[HSE06] Hf3Co2Si2Ge [Cmc21]: E_f = -0.66 eV atom⁻¹
[r2SCAN] Ta2Ba3NaO9 [P-3m1], F_O (next to 2 Ta), 1 in every 18 substituted (remark: doubtful): substitution energy E_sub = -3.38 eV
[PET-OMAD-S (machine-learned potential)] Hf4AuC2P [P-6m2]: E_f = -0.99 eV atom⁻¹
[r2SCAN] Cd2OSe(110) slab [Cmc21], 7.2 Å thick (remark: doubtful: the cells may differ in a second way, such as a distortion that only some of them made, so their differences needn't come from the stated change): specific surface energy = 0.34 J/m²
[AM05] Cu3AsS4 [P-43m]: DOS near EF (about ±0.4 eV) = 0.395 states/eV per atom
[r2SCAN] Zn2CoMn [P4mm], Cu_Zn (next to 4 Co and 8 Zn), 1 in every 16 substituted: lattice constant a = 3.716 Å, c = 7.471 Å, mean distance between the dopant and its 12 nearest neighbours = 2.615 Å, volume change per atom = -0.376 %
[r2SCAN] In6Rh7PtSc2 [Pm]: energy of mixing ΔE_mix (reference states: ScRh4In3 and ScPt4In3, both in space group R-3m) = 6.389 meV per atom
[HSE12] Y2TaNbSi2 [P-4m2]: DOS near EF (about ±0.4 eV) = 0.614 states/eV per atom
[B3PW91] Ga3N2P [R3], neutral O_i, 24-atom host supercell: calculated largest energy gap near the Fermi level = 1.831 eV, calculated gap between the highest occupied and lowest unoccupied levels = 1.831 eV
[PBEsol] RuNi3Si4 [R3], Ge substituting for Si (next to 6 Ni, 1 Ru and 6 Si), 1 in 16: substitution energy E_sub = 0.69 eV
[SCAN+rVV10] HfTi6SiC4 [P-6m2], Ag substituting for Ti (site 2 of 3), 1 in 24: DOS near EF (about ±0.4 eV) = 0.434 states/eV per atom
[PBEsol] Ca3Ag4Al7 [P-1], neutral Ca vacancy (17-fold site), 28-atom cell: DOS near EF (about ±0.4 eV) = 0.390 states/eV per atom